We ran r2SCAN on rhombohedral Sc₈NSe₃S₃ [R3̄m, rhombohedral] and found that its mean Bader charge (Sc) is 1.54 e, its mean Bader charge (N) is -2.13 e, its mean Bader charge (Se) is -1.57 e and its mean Bader charge (S) is -1.81 e.